First-principles data

The Naᵢ–B_Si pair in low quartz (SiO₂) (charge +1, C1 symmetry, local vibrational mode: the highest of 4) was studied in r²SCAN (remark: its lab check passed, but had no case like this), where its harmonic vibrational frequency shift on substituting ¹⁰B for the defect's ¹¹B equals 41.7 cm⁻¹.